Calculations on MoAl in Fd-3m with r2SCAN+SOC (remark: doubtful) yield an average band velocity magnitude at EF of 4.495 10⁵ m/s.